DFT results

diffusion of the O vacancy along the (100) twin boundary in monoclinic HfO2, charge 0
functional: hybrid DFT (HSE06)
remark: the same calculation in r2SCAN missed its lab check; not relaxed in its magnetic state
segregation energy of the defect from the HfO$_{2}$ lattice interior (negative = trapped at the boundary): 0.01 eV

hexagonal lanthanum oxide (P$\bar{3}$m1, no. 164), Al–Zr defect pair ($\mathrm{Al_{La}}$–$\mathrm{Zr_{La}}$), charge -1, C1 symmetry, local vibrational mode: the highest of 4 found about its light atoms, mainly a stretch of O-Al
functional: PBEsol at r2SCAN's lattice
remark: its lab check passed, but had no case like this
ν$_{harm}$: 693 1/cm